Computed values

1. (2×1)-reconstructed Si(100) surface with one NH₂/H pair on every dimer and all NH₂ on the same side of the row, etch step (*Si)2(*SiH)Si(NH2) + HCl(g) → (*Si)2(*SiH)SiCl + NH3(g) (HCl replacing NH2), computational cell spanning 1.18 nm² in the surface plane: r2SCAN+rVV10 (remark: its k-points omit Γ, so the gap may be too wide) E_HOMO − E_vac of the slab before reaction -4.54 eV, lowest unoccupied orbital energy of the initial slab on the absolute vacuum scale -3.02 eV, vacuum-referenced energy of the slab's highest occupied state after reaction and desorption of any volatile product -4.82 eV, vacuum-aligned lowest unoccupied level of the product slab, free of gaseous products -3.26 eV
2. α-cristobalite SiO2(101) with 4.9 single silanols per nm², etch step (*O)3Zr(OH) + HF(g) → (*O)3ZrF + H2O(g) (HF replacing OH; Zr in place of the reacting Si atom), 1.63 nm² cell: r2SCAN+rVV10 E_HOMO − E_vac of the slab before reaction -8.20 eV, lowest unoccupied orbital energy of the initial slab on the absolute vacuum scale -1.87 eV, vacuum-referenced energy of the slab's highest occupied state after reaction and desorption of any volatile product -8.23 eV, vacuum-aligned lowest unoccupied level of the product slab, free of gaseous products -1.76 eV
3. amorphous HfO2 with 6.7 OH per nm², inhibitor layer of pyrrole (bound by pyrrole + OH* → C4H4N* + H2O), 1.19 nm² cell, 0.8 molecules per nm²: r2SCAN+rVV10 (remark: one patch of a glass that a learned potential made) slab highest occupied molecular orbital (HOMO) energy, E − E_vac -5.34 eV, energy of the slab's lowest empty electronic level with the vacuum level at zero -1.65 eV
4. BaF₂(111), simulation cell with a 1.48 nm² cross-section parallel to the surface: HSE06-D3(BJ)//r2SCAN+rVV10 Ev of the slab relative to E_vac -8.71 eV, lowest empty electronic level of the slab, measured from vacuum -0.74 eV
5. β-Si₃N₄(0001) with a mixed termination of 6.0 NH₂ nm⁻² and 6.0 NH nm⁻², etch step (*N)2(*NH)Si(OH) + HCl(g) → (*N)2(*NH)SiCl + H2O(g) (HCl replacing OH), computational cell spanning 1.50 nm² in the surface plane: r2SCAN+rVV10 E_HOMO − E_vac of the slab before reaction -4.49 eV, lowest unoccupied orbital energy of the initial slab on the absolute vacuum scale -0.58 eV, dipole change Δμ per cell along the outward surface normal (TS minus starting surface) -0.21 e Å
6. OH-terminated amorphous Al₂O₃ (7.2 OH nm⁻²), full inhibitor layer of ethanethiol (bound by EtSH + OH* → C2H5S* + H2O), 1.11 nm² periodic slab, molecular surface concentration 4.5 nm⁻²: r2SCAN+rVV10 (remark: one patch of a glass that a learned potential made; the full layer is unfavourable at 200 °C and 100 Pa; the slab has a lower form) slab highest occupied molecular orbital (HOMO) energy, E − E_vac -5.41 eV, energy of the slab's lowest empty electronic level with the vacuum level at zero -2.35 eV
7. initially clean m-ZrO₂(1̄11) with an adsorbed HF density of 0.8 × 10¹⁴ cm⁻², simulation cell with a 1.33 nm² cross-section parallel to the surface: HSE06//r2SCAN+rVV10 Ev of the slab relative to E_vac -7.45 eV, lowest empty electronic level of the slab, measured from vacuum -2.26 eV